{"formula": "Y6Ge2SbSe3", "sg": "No. 2", "case": "neutral point defect Sb_Y (next to 1 Ge, 2 Sb and 3 Se), 36-atom cell, from the pure elements", "xc": "DFT-HSE06", "remark": "doubtful: it includes the strain energy of another functional's geometry", "defect formation enthalpy ΔHf [eV]": 3.43}
{"formula": "TaGe2", "sg": "No. 153", "case": "point defect Li_Ge, 1 in 18", "xc": "DFT-PBEsol", "substitution energy [eV]": 0.21}
{"formula": "ScSbS3", "sg": "No. 12", "xc": "HSE06+D3(BJ)", "remark": "doubtful: it includes the strain energy of another functional's geometry", "formation energy from the elements [eV per atom]": -1.17}
{"formula": "cotunnite HfO2", "sg": "No. 62", "case": "point defect Gd_Hf, 12.5% Gd", "xc": "DFT-r2SCAN", "total magnetic moment per cell [μ_B]": 6, "maximum local spin moment [μ_B]": 6.743}
{"formula": "LiIrPb2O6", "sg": "R3", "case": "neutral Li interstitial, 30-atom cell, from the pure elements", "xc": "DFT (LDA)", "remark": "doubtful: it includes the strain energy of another functional's geometry", "defect formation enthalpy ΔHf [eV]": -2.32}
{"formula": "LaZr2Sn", "sg": "Cmcm", "xc": "DFT (LDA)", "theoretical energy band gap [eV]": 0.00}
{"formula": "ZrAl8B18", "sg": "No. 15", "case": "middle pair", "xc": "DFT-r2SCAN", "average DOS within approximately ±0.4 eV of the Fermi level [states/eV per atom]": 0.130, "pairwise interaction energy ΔE_int (positive = repulsive) [eV]": 0.219}
{"formula": "LaRh2O6", "sg": "P-31m", "xc": "MACE-MPA-0 (machine-learned potential)", "atomic volume [A^3/atom]": 13.7}
{"formula": "Li2HfCl6", "sg": "No. 148", "case": "sheet, 3 layers", "xc": "r2SCAN+D3(BJ)", "conduction band minimum below the vacuum level [eV]": 3.78}
{"formula": "Ba2V3O9", "sg": "No. 4", "case": "point defect W_V (site 2 of 3), 1 in 6", "xc": "DFT-HSE06", "remark": "doubtful: the run may have ended in a false, metastable or unconverged electronic or spin state", "substitution energy [eV]": 1.66}
{"formula": "PtAu4", "sg": "No. 87", "case": "(101)-oriented surface, 3.4 Å film", "xc": "PET-MAD-S 1.6 (machine-learned potential)", "surface energy [J m⁻²]": 1.22}
{"formula": "ordered W0.5Mo0.5STe", "sg": "No. 6", "case": "neutral point defect S_Te (site 4 of 4), 24-atom cell", "xc": "r2SCAN+rVV10", "average outward displacement of the defect's nearest neighbors [Å]": -0.050, "largest atomic shift in the host crystal [Å]": 0.100}
{"formula": "V3Al2C", "sg": "No. 213", "case": "point defect N_C, 1 in 4", "xc": "r2SCAN+D3(BJ)-ATM", "substitution energy [eV]": -1.48}
{"formula": "ordered Hf0.75Zr0.25S1.25Se0.75", "sg": "No. 156", "case": "neutral point defect S_Se (site 2 of 3), 36-atom cell", "xc": "B3LYP", "theoretical widest gap in the density of states around EF [eV]": 1.237, "theoretical energy of the lowest unoccupied state relative to the highest occupied state [eV]": 1.237}
{"formula": "ordered Sn0.375Si0.625", "sg": "No. 25", "case": "neutral point defect Si_Sn (site 1 of 3), 32-atom cell", "xc": "HSEsol", "theoretical widest gap in the density of states around EF [eV]": 0.349, "theoretical energy of the lowest unoccupied state relative to the highest occupied state [eV]": 0.349}
{"formula": "Ti2Cu3Al", "sg": "No. 194", "case": "(10-10)-oriented surface, 4.3 Å film", "xc": "EAM (force field)", "surface energy [J m⁻²]": 1.58}
{"formula": "SrLa2AlO", "sg": "No. 123", "case": "neutral point defect La_i, 30-atom cell, from the pure elements", "xc": "DFT-PBEsol", "defect formation enthalpy ΔHf [eV]": 2.62}
{"formula": "La5YAg4", "sg": "P4/mmm", "case": "(110) surface, 5.3 Å film", "xc": "PET-MAD-S 1.6 (machine-learned potential)", "surface energy [J m⁻²]": 0.77}
{"formula": "PbCO2Cl", "sg": "No. 12", "case": "(110)-oriented surface, 16.6 Å film", "xc": "DFT-HSE06", "VBM depth below vacuum [eV]": 7.40}
{"formula": "CaPdIn2", "sg": "No. 63", "case": "(001)-oriented surface, 3.9 Å film", "xc": "MACE-MPA-0 (machine-learned potential)", "surface energy [J m⁻²]": 0.88}
{"formula": "MgLaSi2", "sg": "No. 141", "case": "(110)-oriented surface, 4.5 Å film", "xc": "r2SCAN+SOC", "average DOS within approximately ±0.2 eV of the Fermi level [states/eV per atom]": 0.441}
{"formula": "Fe2Pt2Ni5", "case": "(100) film, about 12 Å thick (on the ordered crystal's own axes), with Mn for the outermost Ni", "xc": "DFT-r2SCAN", "average DOS within approximately ±0.2 eV of the Fermi level [states/eV per atom]": 0.704, "spin polarisation of the electronic states near the Fermi level [%]": -53.35, "maximum local spin moment [μ_B]": 3.707}
{"formula": "Pd5AuIn3", "sg": "No. 193", "case": "neutral point defect V_Pd (11-fold site), 36-atom cell, from the pure elements", "xc": "DFT-PBEsol", "defect formation enthalpy ΔHf [eV]": 0.57}
{"formula": "Fe2Co3", "sg": "No. 166", "case": "(10-11)-oriented surface, 6.4 Å film", "xc": "DFT-PBEsol", "remark": "not the ground state", "mean NN distance [Å]": 2.387, "vertical distance between the film's topmost and bottommost nuclei [Å]": 5.852, "minimum atomic pair distance r_min [Å]": 2.347}